Computed values

formula & space group & case & theory & theoretical band gap [eV] & lab value \\
\hline
tetragonal Cs$_2$SCl$_2$Br$_4$ & I4/mmm & - & HLE16 & 2.09 & - \\
cubic HfPdNiGa & F-43m & on the lattice of TiPdNiGa & LDA & 0.00 & - \\
monoclinic SnCu$_3$O$_4$ & Pc & - & PBEsol & 0.00 & - \\
monoclinic Sn$_3$ZrS$_3$Se$_5$ & Cm & - & r2SCAN+D3(BJ) & 0.23 & - \\
orthorhombic Cd$_2$Zn$_2$SeTe$_3$ & Fmm2 & C2 order & evGW0@r2SCAN & 1.54 & - \\
triclinic C$_4$H$_9$NO$_2$Se & P-1 & +1% uniaxial strain along [010], other dimensions held & HSE06+D3(BJ) & 5.07 & - \\
monoclinic benzene (C6H6) & P21/c & - & DSH & 7.17 & - \\
trigonal Ni$_4$Cu$_5$Sn$_3$ & P3m1 & on the lattice of Ni4Cu5Al3 & HSE03 & 0.00 & - \\
monoclinic TaPdTe$_4$ & Cm & +1% biaxial strain in the (100) plane & r2SCAN+rVV10 & 0.00 & - \\
hexagonal InAl$_3$Se$_4$ & P6$_3$mc & on the lattice of InAl3Te4 & HSE06+D3(BJ) & 1.21 & - \\
C4H4GaI3N2 & P-1 & -2.4% biaxial strain in the (010) plane & optB86b-vdW & 2.11 & - \\
CeCo3B2 & P6/mmm & +3% biaxial strain in the (0001) plane & PBEsol & 0.00 & unstrained CeCo3B2 (P6/mmm): band gap = 0 eV (a metal, no gap) \\
LaAlP2O6 & R-3m & at 10 GPa & r2SCAN & 3.49 & - \\
Hg3Zn4Te7 & R3m & R3m order with 14% unlike pairs & HLE16 & 0.51 & - \\
8H-ZnS & - & -2.4% biaxial strain in the (11-20) plane & LDA & 2.10 & unstrained ZnS (8H, P63mc): band gap = 3.83 eV \\
monoclinic Ti$_2$ZrMoS$_8$ & P2/m & - & mBEEF & 0.00 & - \\
RbLiHgTe2 & I-4m2 & on the lattice of CsLiHgTe2 & LC-ωPBE & 5.78 & - \\
H-type La2Si2O7 & P-1 & -0.8% uniaxial strain along [010] & DD-RSH-CAM & 8.63 & - \\
SnSi5 & Fmm2 & - & HSE06 & 0.62 & - \\
monoclinic C$_5$H$_8$NO$_3$PS & P2$_1$/c & at 1.5 GPa & HSE06+D3(BJ) & 3.67 & - \\
trigonal Bi$_2$S$_3$ & P31c & - & HSEsol & 1.60 & Bi2S3 (orthorhombic, Pnma): band gap = 1.25 eV \\
MoZn & I4/mmm & - & HSE06 & 0.00 & - \\
trigonal Mg$_2$ScAs$_2$ & P-3m1 & -1% biaxial strain in the (10-10) plane & rVV10 & 0.00 & - \\
Ni3Co & P63/mmc & -2.4% biaxial strain in the (0001) plane & HISS & 0.00 & - \\